First-principles data

Compound & Symmetry & Method & Calculated blueshift of the absorption onset from the bandgap [eV] & Lowest photon energy with direct absorption coefficient α_dir ≥ 10 μm⁻¹ [eV] & Direct-transition absorption coefficient α(589 nm) [per μm] & Theoretical maximum power conversion efficiency of a 0.5 μm thick solar cell from direct absorption [%] \\
\hline
AgBr3 & R-3m & r2SCAN+rVV10 shifted to the HSE06 gap & 0.63 & 2.49 & 2.6 & 19.6 \\